Computed values

Within r2SCAN+U, the (111) surface of FePO4 (Cmcm) (ending in half a plane of Fe over O) is found to have a calculated gap at face of 1.23 eV.
Within r²SCAN, the (1 0 0) surface of rutile magnesium fluoride (F-terminated, with Mg beneath) is found to have a calculated gap at face of 7.60 eV.
The (10-12) surface of LaTiSbO6 (P-31c) (terminated by 2 O, with 2 O and TiSb beneath) was studied in r²SCAN, where its calculated gap at face equals 3.05 eV.
Within r²SCAN, the (1 1 0) surface of Sn6SiO8 (F-43m) (terminated by 2 Sn, with O beneath) is found to have a calculated gap at face of 1.58 eV.
Within r²SCAN, the (1 0 -1) surface of monoclinic tin(II) fluoride (F-terminated, with F beneath) is found to have a calculated gap at face of 3.40 eV.
The (1 2 0) surface of CuNi9O10 (P-1) (O-terminated, with CuNi9O8 beneath) was studied in r2SCAN+U, where its calculated gap at face equals 0.65 eV.
Within r2SCAN+rVV10, the (111) surface of Rb2SnCl6 (Fm-3m) (ending in RbCl3 over Sn) is found to have a calculated gap at face of 2.93 eV.
Within r²SCAN, the (110) surface of MgSO4 (Cmcm) (ending in half a plane of Mg over O) is found to have a calculated gap at face of 6.05 eV.
Within r²SCAN, the (1 0 0) surface of Ca2PtO4 (Pbam) (O-terminated, with O and Ca beneath) is found to have a calculated gap at face of 0.75 eV.
Within r²SCAN, the (10-11) surface of Gd6IrO12 (R-3) (O-terminated, with O and Gd beneath) is found to have a calculated gap at face of 0.51 eV.
Within r2SCAN+U, the (0 1 -1) surface of W2O2(PO4)(P2O7) (P-1) (O-terminated, with O (out of 3 O), WOP, O, 2 O (out of 3 O) and O beneath) is found to have a calculated gap at face of 0.56 eV.
The (0001) surface of Ba3Sc4O9 (R-3m) (Sc-terminated, with 3 O beneath) was studied in r²SCAN, where its calculated gap at face equals 1.53 eV.
The (001) surface of LiCa2InGe2 (Pnma) (ending in LiCaGe over In) was studied in r²SCAN, where its calculated gap at face equals 0.20 eV.
Within r2SCAN+U, the (0 0 1) surface of wolframite-type manganese molybdate (P2/c) (O-terminated, with O and MnMo beneath) is found to have a calculated gap at face of 1.80 eV.
The (1 2 1) surface of YAlS3 (Pnma) (terminated by S (out of 3 S), with 2 S (out of 3 S) and S beneath) was studied in r²SCAN, where its calculated gap at face equals 2.69 eV.
The (0 0 1) surface of Al2(B3O7)(OH) (Pnma) (O-terminated, with 2 Al beneath) was studied in r²SCAN, where its calculated gap at face equals 4.74 eV.
Within r2SCAN+U, the (0 1 1) surface of manganese chromate (Cmcm) (terminated by 4 O, with Cr beneath) is found to have a calculated gap at face of 0.65 eV.
The (11-24) surface of KZnAs (P6_3/mmc) (KZnAs-terminated, with KZnAs beneath) was studied in r2SCAN+rVV10, where its calculated gap at face equals 0.88 eV.
The (3 1 1) surface of rock-salt zinc(II) oxide (terminated by half a plane of O, with Zn beneath) was studied in r²SCAN, where its calculated gap at face equals 1.57 eV.
Within r²SCAN, the (1 1 0) surface of cubic distrontium silicide (terminated by half a plane of Sr2Si, with Sr2Si beneath) is found to have a calculated gap at face of 0.30 eV.
The (1 0 0) surface of Mg2OSe (Pmmn) (Mg2OSe-terminated, with Mg2OSe beneath) was studied in r²SCAN, where its calculated gap at face equals 2.31 eV.
Within r²SCAN, the (0 0 1) surface of Al2Si2O7 (C2/c) (Al-terminated, with 2 O beneath) is found to have a calculated gap at face of 5.59 eV.
The (1 1 0) surface of copper indium sulfide (Pna2_1) (CuS-terminated, with S beneath) was studied in r²SCAN, where its calculated gap at face equals 0.40 eV.
Within r2SCAN+rVV10, the (1 0 0) surface of MgHg2Te3 (Cmc2_1) (HgTe-terminated, with MgTe beneath) is found to have a calculated gap at face of 0.75 eV.
The (0 1 0) surface of Ba3GaSb3 (Pnma) (terminated by 2 Ba, with 2 Sb beneath) was studied in r2SCAN+rVV10, where its calculated gap at face equals 0.57 eV.
The (1 0 -1) surface of CaLa2TiO6 (P2_1/c) (O-terminated, with O and O beneath) was studied in r²SCAN, where its calculated gap at face equals 3.39 eV.
Within r²SCAN, the (121) surface of GdAlO3 (Imma) (ending in 2 O over O) is found to have a calculated gap at face of 4.16 eV.
The (1 0 0) surface of strontium trisulfide (Aea2) (S-terminated, with SrS beneath) was studied in r2SCAN+rVV10, where its calculated gap at face equals 1.25 eV.
The (1 0 0) surface of columbite-type nickel niobate (terminated by half a plane of Ni, with O beneath) was studied in r2SCAN+U, where its calculated gap at face equals 2.59 eV.
Within r2SCAN+rVV10, the (010) surface of C28H22CuN8O6 (P-1) (ending in H over O (out of CHO), H, half a plane of H, H, 2 N, C, CH (out of CHO) and O) is found to have a calculated gap at face of 1.76 eV.
Within r2SCAN+rVV10, the (0 0 1) surface of NaAu(CN3S2)2·3H2O (P-1) (H-terminated, with O beneath) is found to have a calculated gap at face of 1.98 eV.
The (0 2 1) surface of CaPdPt2O6 (Cmmm) (terminated by 2 O, with O beneath) was studied in r²SCAN, where its calculated gap at face equals 0.29 eV.